Relaxed structures from a DFT study of the aqueous half-reaction [As(C2O4)(OH)4]⁻ + 2 e⁻ ⇌ [AsO2(C2O4)]³⁻ + 2 H2O; ligand, in any protonation state: oxalate

They can include metastable forms and fragments. Learned potentials proposed many of the starting structures.

A dissolved species (1 As, 2 C and 6 O atoms, charge -3, singlet), relaxed in B3LYP-D4 in a continuum of water:
9
pbc="F F F"
As -2.312 0.738 -0.674
O 2.745 -0.458 0.001
C 1.789 -0.757 0.764
O 1.783 -1.652 1.651
C 0.494 0.067 0.606
O -0.343 -0.388 -0.245
O 0.354 1.096 1.3
O -1.618 1.883 -1.736
O -2.891 -0.529 -1.666

A dissolved species with 12 outer waters (1 As, 2 C, 24 H and 18 O atoms, charge -3, singlet), relaxed in B3LYP-D4 in a continuum of water:
45
pbc="F F F"
As -1.835 0.433 -0.482
O 2.59 -0.443 2.233
C 1.462 -0.961 2.092
O 1.143 -2.151 2.385
C 0.337 -0.07 1.514
O -0.186 -0.519 0.435
O 0.037 0.974 2.109
O -0.88 1.258 -1.671
O -2.29 -1.028 -1.283
O -0.809 3.853 -1.332
H -1.677 4.204 -1.577
H -0.87 2.858 -1.498
O 1.645 4.991 2.262
H 1.286 5.799 2.656
H 0.848 4.49 1.951
O -0.617 0.396 -4.147
H -0.7 0.753 -3.209
H -0.087 1.045 -4.632
O 3.03 -3.701 3.66
H 2.383 -3.113 3.201
H 3.888 -3.278 3.509
O -0.549 3.596 1.403
H -0.655 3.703 0.426
H -0.404 2.636 1.549
O -0.319 -2.134 -2.772
H -0.2 -1.404 -3.407
H -1.034 -1.777 -2.177
O 1.851 1.339 -1.652
H 2.18 1.548 -0.752
H 0.866 1.289 -1.576
O -4.173 -2.505 -0.135
H -4.934 -2.435 -0.729
H -3.466 -1.934 -0.56
O 2.959 1.924 0.889
H 2.87 1.093 1.418
H 3.913 2.051 0.781
O -3.304 -0.524 -3.768
H -2.492 -0.159 -4.17
H -3.005 -0.718 -2.842
O -1.521 -2.921 2.346
H -0.574 -2.651 2.365
H -1.603 -3.569 3.061
O 1.452 -4.111 0.355
H 2.113 -4.706 0.738
H 1.333 -3.418 1.036
